DFT results

Calculations on Ba6Te5 (space group C2/m, #12) with r2SCAN+rVV10 yield a Fermi-level density of states of 0.47 per eV per atom.